## GaIn3TeS3 [Pm]
r²SCAN results
mean electron mass: 0.38 m_e

## MgCuN (magnesium copper nitride) [P42/mmc]
r²SCAN results
remark: doubtful: the gap is so narrow that the bands may be inverted
mean electron mass: 0.10 m_e

## GaBaPO [P3m1]
TM results
mean electron mass: 0.30 m_e

## ZrKCs2OBr5 [I4mm]
r2SCAN+rVV10 results
remark: doubtful
mean electron mass: 1.77 m_e

## HgBeGeSe4 [I-4]
r²SCAN results
mean electron mass: 0.14 m_e

## Cd3MgSeTe3 [Amm2]
PBEsol results
mean electron mass: 0.07 m_e

## BiSc4Ag2AsSe4 [C222]
LDA results
remark: doubtful
mean electron mass: 1.01 m_e

## NaAlS2 (sodium aluminum sulfide) [I-4m2]
PBEsol results
mean electron mass: 0.26 m_e

## SnLi2GeS4 [Cm]
BEEF-vdW results
mean electron mass: 0.54 m_e

## SrPtO3 (strontium platinum oxide) [P6322]
r2SCAN+D3(BJ) results
remark: doubtful
mean electron mass: 1.59 m_e

## MgHfO3 (magnesium hafnium oxide) [C2/m]
r²SCAN results
mean electron mass: 0.43 m_e

## Ta2GaAlCa2O10 [C2]
PBEsol results
mean electron mass: 0.91 m_e